Computed values

1. Zr2SiN4 in Pm, no. 6: GGA-PBE (remark: doubtful: it includes the strain energy of another functional's geometry) heat of formation -1.29 eV per atom
2. SrMnO3 in I4/mcm: GGA-PBEsol heat of formation -2.39 eV per atom
3. HfTi3N4 in Pm-3m: PET-OMAD-S (machine-learned potential) heat of formation -1.93 eV per atom
4. Ga2YScN4 in R3m, no. 160: GGA-PBE heat of formation -0.81 eV per atom
5. A15 V3Ga in Pm-3n: GGA-PBE (remark: doubtful: it includes the strain energy of another functional's geometry) heat of formation -0.17 eV per atom
6. Ga4Al3As6Bi in I-4m2: PBE+D3 heat of formation -0.32 eV per atom
7. MoNbS2Se2 in P-6m2, no. 187: GGA-PBEsol (remark: doubtful: it includes the strain energy of another functional's geometry) heat of formation -0.91 eV per atom
8. Ge2In2STe4 in Cm, no. 8: SCAN (remark: doubtful: it includes the strain energy of another functional's geometry) heat of formation -0.16 eV per atom